Computed values

When the titanium-oxygen pair (Ti(Hf)–O(i)) in monoclinic hafnia (charge -1, spin 1/2, about C1 symmetry, nucleus: Ti with 7 O at 1.86 to 2.52 Å, part of the defect, 3.61 Å from the atom with the most spin) is calculated with r²SCAN on HSE06 geometries (remark: this charge is never the stable one), the spin-up minus spin-down electron count in the atom's Voronoi cell is -0.001 electrons.
We ran HSE on the tin-nickel pair (Sn(Si)–Ni(i)) in silicon (charge +1, spin 1/2, about Cs symmetry, nucleus: Si with 4 Si at 2.34 to 2.47 Å and 1 Ni at 2.37 Å, 2.37 Å from the atom with the most spin, mean of 2 alike) (remark: sensitive to the k-mesh) and found that its spin-up minus spin-down electron count in the atom's Voronoi cell is 0.009 electrons, its integrated s spin density inside the atomic PAW sphere is -0.001 electrons, its site-projected net spin of p character (PAW sphere) is 0.002 electrons and its d-projected spin magnetization within the atom's PAW sphere is 0.002 electrons.